Calculated properties

MgHgS2 [R3m], (11-20) face, terminated by MgHgS2 over MgHgS2
functional: DFT-r2SCAN
outer atoms move out from slab middle (Hg): -0.37 Å
outer atoms move out from slab middle (Mg): -0.49 Å